Computed values

r2SCAN meta-GGA gives a Zr$_{9}$O$_{2}$N$_{4}$(11-26) slab [P-3c1] an E$_{surf}$ of 2.11 J/m².